Computed values

* RhBO3 (space group R-3c): r2SCAN formation energy -1.8 eV per atom
* Mo₂N (space group Cmcm), (010) facet: r2SCAN surface energy 2.9 J/m²